Simulation summary

## NiAl in Pm-3m, Ti-Ti pair (Ti on Al's site), CsCl type structure, 108-site supercell, 4.04 Å apart, on lattice sites 4.05 Å apart, sharing 2 host neighbours
DFT (r2SCAN) results
remark: not checked against measurements; may not be converged with the k-mesh
binding energy of the complex (positive if association is favoured): 0.043 eV

## gaseous MoO2Br, name: bromodioxomolybdenum
ωB97M-V//ωB97X-D3(BJ) results
Mo 4d character of the orbital vacated on vertical ionization: 58 %
O 2p character of the orbital vacated on vertical ionization: 19 %
Mo 5s character of the orbital vacated on vertical ionization: 15 %
fraction of the vertically ionized orbital outside the occupied free-atom shells: 5 %
hole-orbital RMS radius (vertical ionisation): 1.4 Å

## YMgCu4 in F-43m, r2SCAN structure
r2SCAN + SOC + Boltzmann transport with a constant mean free path results
remark: not checked against measurements
orbital MR (B ⊥ I, Bλ = 100 T nm, three-axis average): 0.92 %
orbital MR (B ⊥ I, Bλ = 1000 T nm, three-axis average): 28 %
longitudinal Lorentz-force magnetoresistance Δρ/ρ0 (three-axis mean, B × mean free path = 100 T nm): 0.38 %
longitudinal Lorentz-force magnetoresistance Δρ/ρ0 (three-axis mean, B × mean free path = 1000 T nm): 9.1 %

## thermal atomic layer deposition of Rh on the (111) face of rhodium from (η5-cyclopentadienyl)bis(η2-ethene)rhodium and then N2O, doses: 10 Pa for 2 s then 100 Pa for 10 s, with 5 s purges
a mean-field microkinetic model on r2SCAN+rVV10//rev-vdW-DF2 (worse than guessing on published processes) results
remark: this model missed its lab check; the model has no sink for the precursor's carbon, so any that stays limits growth; the slab's lower magnetic state isn't used
onset temperature of the ALD window in a scan from 50 to 400 °C: 325 °C

## SiCl2I(a) → SiClI(a) + Cl(a) on the Si-terminated (111) face of NiSi2
rev-vdW-DF2 results
Cl-Si separation at the saddle point for the dissociating bond: 2.32 Å
imaginary frequency of the transition state (magnitude, rigid slab): 78 1/cm
Q_ads^TS (Bader, net): -0.29 e
ZPE correction to Ea,fwd: -0.03 eV

## gas-phase dissociation Si(NMe2)2(OMe)⁺ → Si(NMe2)(OMe)⁺ + NMe2
ωB97M-V//ωB97X-D3(BJ) results
remark: not checked against measurements
dissociation energy at 0 K: 4.67 eV

## splitting of the silicon–oxygen bond in Si(OH)F2-OH by an F⁻ ion in water, 1 M etchant, 3 more waters treated explicitly, associative channel
ωB97M-V/SMD//B3LYP-D4 results
remark: this method missed its lab check
electronic energy of the entrance-channel complex relative to the separated-reactant asymptote: -64.9 kJ/mol
electronic energy of TS1 (Si–F bond formation) relative to the isolated reactants: -54.0 kJ/mol
electronic energy of the first intermediate (adduct) relative to the separated reactants: -93.7 kJ/mol
ΔEel(TS2, Si–O formation) vs. separated reactants: -56.8 kJ/mol
relative electronic energy of the second intermediate (adduct, separated reactants set to zero): -61.8 kJ/mol
ΔE(TS3) vs. separated reactants (2 H transfers): -17.2 kJ/mol

## amorphous Al2O3 with 7.2 OH per nm², reaction Mo(CO)6 → Mo(CO)5* + CO at a full inhibitor layer of pivalic acid (bound by tBuCOOH + OH* → C5H9O2* + H2O; 3.6 per nm²), 1.11 nm² cell
rev-vdW-DF2//r2SCAN+rVV10 results
remark: not checked against measurements; from a constrained structure, not a true saddle; one patch of a glass that a learned potential made; the slab has a lower form
apparent activation energy relative to the separated reactants: 5.82 eV
activation barrier from the adsorbed state: 6.13 eV